We ran rev-vdW-DF2 on Sb2S2Te [R-3m] and found that its calculated smallest direct gap is 0.737 eV.
When ScFrO2 [I-42d] is calculated with HSE06, the calculated smallest direct gap is 4.617 eV, the hole mass (harmonic mean over directions) is 1.608 m_e, the shear modulus (Hill average) is 14.60 GPa, the Young's modulus (Hill average) is 39.82 GPa, the elastic constant C11 is 90.68 GPa and the elastic constant C12 is 22.26 GPa.
We ran HSE06 on CdZn2S2Te [P3m1] and found that its calculated smallest direct gap is 1.227 eV.
We ran LC-ωPBE on Al6BP7 [R3m] (remark: doubtful: the result may have an error that comes from the set-up or the analysis) and found that its calculated smallest direct gap is 10.90 eV.